First-principles data

LaCu2InO4 (space group P-3m1), -1.5% biaxial strain in the (0001) plane
functional: HSE
calculated smallest direct gap: 2.541 eV
energy relative to the unstrained cell: 3.907 meV/atom
mean in-plane stress, positive in tension: -2.643 GPa